{"compound": "4H-SiC", "space_group": "P6_3mc, #186", "system": "Ti_i center, 4H polytype, charge +3, spin 1/2, about Cs symmetry, nucleus: Si with 4 C at 1.77 to 2.13 Å and 1 Ti at 2.23 Å, 2.23 Å from the atom with the most spin", "method": "r2SCAN on HSE06 geometries", "remark": "a mean over unlike nuclei or directions", "Voronoi spin population of the atom [electrons]": 0.043}
{"compound": "diamond cubic Si", "space_group": "Fd-3m", "system": "In on Si's site next to interstitial C, charge 0, spin 1/2, about Cs symmetry, nucleus: Si with 4 Si at 2.33 to 2.36 Å, 3.16 Å from the atom with the most spin, mean of 2 alike", "method": "PBEsol on HSE06 geometries", "remark": "sensitive to the k-mesh", "Voronoi spin population of the atom [electrons]": 0.023}
{"compound": "m-HfO2", "system": "(F_O–N_O) defect complex, charge -1, spin 1/2, on the O site with 4 Hf at a mean 2.20 Å and the O site with 3 Hf at a mean 2.08 Å, about C1 symmetry, nucleus: Hf with 7 O at 2.07 to 2.24 Å, 3.19 Å from the atom with the most spin", "method": "r2SCAN on HSE06 geometries", "Voronoi spin population of the atom [electrons]": 0.165}
{"compound": "beta-Si3N4", "space_group": "P63/m", "system": "C on Si's site next to a vacancy of N, charge -2, spin 1/2, on the N site with 3 Si at a mean 1.74 Å, about C1 symmetry, nucleus: Si with 4 N at 1.72 to 1.77 Å, 3.05 Å from the atom with the most spin", "method": "PBEsol on HSE06 geometries", "Voronoi spin population of the atom [electrons]": 0.024}
{"compound": "α-quartz SiO2", "space_group": "P3_221, #154", "system": "C_Si center, charge -1, spin 1/2, about C1 symmetry, nucleus: Si with 4 O at 1.61 to 1.63 Å, 2.63 Å from the atom with the most spin", "method": "DD-PBE0 on HSE06 geometries", "remark": "this charge is never the stable one", "Voronoi spin population of the atom [electrons]": 0.004}